compound & symmetry & case & method & remark & highest phonon wavenumber at q = 0 (without LO–TO splitting) [1/cm] \\
\hline
IrPdCuGa & F-43m & at 10 gigapascals & hybrid DFT (HSE06) & without LO-TO splitting & 236 \\